At the PBEsol level, cubic MgZnAl₄O₈ (F4̄3m, cubic) shows a conduction-band effective mass of 0.36 m₀. At the LDA level, 3C-carborundum (F4̄3m, cubic) shows a conduction-band effective mass of 0.29 m₀. Measurements on it find an electron mass of 0.31 m_e (zincblende). According to revPBE, monoclinic indium digermanate (3 GPa) has a conduction-band effective mass of 0.22 m₀. At the PBE level, MgCdS2 (R-3m) (-2.4% uniaxial strain along [11-20], other dimensions held) (remark: doubtful) shows a conduction-band effective mass of 0.29 m₀.